First-principles data

| Crystal | Symmetry | Case | Method | Remark | Result |
|---|---|---|---|---|---|
| tin(II) monofluorophosphate | P2_1/c | In_{Sn} center | HSE06 hybrid DFT | - | charge-state transition level (+1/0) referenced to the VBM 1.60 eV; donor ionization energy (+1/0) 2.85 eV; acceptor ionization energy (0/-1) 1.92 eV; charge-state transition level (0/-1) under the CBM 2.53 eV |
| Sc2Se2S | C2/m | Mg_{Sc} center, Wyckoff position 2d (0, 0.5, 0.5) | r2SCAN with HSE06 band edges | - | acceptor ionization energy (0/-1) 0.01 eV; charge-state transition level (0/-1) under the CBM 1.52 eV |
| magnesium gallate | P4_122 | V_{O} center, crystallographic site 8d, x/a = 0.01, y/b = 0.26, z/c = 0.75 | HSE06 hybrid DFT | further charges may be stable | charge-state transition level (+2/0) referenced to the VBM 2.95 eV; charge-state transition level (+2/0) under the CBM 1.81 eV |
| delafossite AgScO2 | R-3m | Ag_{Sc} center | HSE06 hybrid DFT | - | charge-state transition level (+1/0) referenced to the VBM 0.18 eV; donor ionization energy (+1/0) 3.34 eV; acceptor ionization energy (0/-1) 1.05 eV; charge-state transition level (0/-1) under the CBM 2.46 eV; charge-state transition level (-1/-2) referenced to the VBM 1.85 eV; charge-state transition level (-1/-2) under the CBM 1.67 eV |
| SrCuSbOSe2 | P2_1/m | V_{Cu} center | r2SCAN with HSE06 band edges | - | acceptor ionization energy (0/-1) 0.06 eV; charge-state transition level (0/-1) under the CBM 1.81 eV |
| quartz (silica) | P3_221 | (Ga_{Si} + Li_{i}) complex | r2SCAN meta-GGA | Ga_Si–Li_i can rearrange into a lower defect | charge-state transition level (+1/0) referenced to the VBM -0.11 eV |
| CuGa2AsTe2 | I-4m2 | V_{Cu} center | DD-RSH-CAM | - | acceptor ionization energy (0/-1) 0.03 eV; charge-state transition level (0/-1) under the CBM 1.14 eV |
| C-type yttrium oxide | - | (F_{O} + V_{Y}) complex | r2SCAN meta-GGA | the host may rearrange around F_O–v_Y(+2); the host may rearrange around F_O–v_Y(+1) | charge-state transition level (+2/+1) referenced to the VBM 0.02 eV |
| beta-lead tellurite | - | O_{i} center | r2SCAN with HSE06 band edges | further charges may be stable | charge-state transition level (+2/0) referenced to the VBM 0.65 eV; charge-state transition level (+2/0) under the CBM 3.17 eV; charge-state transition level (0/-2) referenced to the VBM 2.32 eV; charge-state transition level (0/-2) under the CBM 1.50 eV |
| orthorhombic perovskite bismuth indate | Pna2_1 | Sn_{Bi} center | r2SCAN with HSE06 band edges | - | charge-state transition level (+1/-1) referenced to the VBM 2.38 eV; charge-state transition level (+1/-1) under the CBM 1.80 eV |
| La2YRhO6 | P21/c | Y vacancy | HSE06 hybrid DFT | - | charge-state transition level (-2/-3) referenced to the VBM 0.80 eV; charge-state transition level (-2/-3) under the CBM 2.83 eV |
| KCuS | Pnma | F_{S} center | HSE06 hybrid DFT | - | charge-state transition level (+1/0) referenced to the VBM 1.70 eV; donor ionization energy (+1/0) 1.25 eV; acceptor ionization energy (0/-1) 1.85 eV; charge-state transition level (0/-1) under the CBM 1.10 eV |
| Nd(IO3)3 | P21/c | Cl on O's site, site 4e at 0.33 0.59 0.88 | HSE06 hybrid DFT | further charges may be stable; 4f levels left out | charge-state transition level (+1/-1) referenced to the VBM 2.49 eV; charge-state transition level (+1/-1) under the CBM 2.42 eV |
| SrMg2Sb2 | P-3m1 | Pr_{Sr} center | r2SCAN+rVV10 with HSE06 band edges | 4f levels left out | charge-state transition level (+1/0) referenced to the VBM 1.30 eV; donor ionization energy (+1/0) 0.20 eV |
| Bi3InSn2Se8 | C2/m | F on Se's site, site 4i at 0.12 0 0.46 | r2SCAN+rVV10 with HSE06 band edges | - | charge-state transition level (+1/0) referenced to the VBM 0.65 eV; donor ionization energy (+1/0) 0.00 eV |
| molybdenum disulfide | P6_3/mmc | P_{S} center | r2SCAN+rVV10 with HSE06 band edges | The perfect crystal gains by a distortion that a defect or a carrier set off in another calculation, so it is probably unstable at 0 K, and these numbers are for the undistorted form | acceptor ionization energy (0/-1) 0.22 eV; charge-state transition level (0/-1) under the CBM 1.52 eV |